DFT-PBE predicts that YMn4C4 (space group P42/nmc) has a largest spin moment on one atom of 0.470 μB.
PBE+U gives Gd6Cd22Al (space group Fm-3m, cubic) a largest spin moment on one atom of 7.000 μB.
PBE+U predicts that SrCo3Rh4O12 (space group Im-3, cubic) has a largest spin moment on one atom of 1.920 μB.
DFT-PBE gives NbV2Co4B7 (space group Cmcm) a largest spin moment on one atom of 0.280 μB.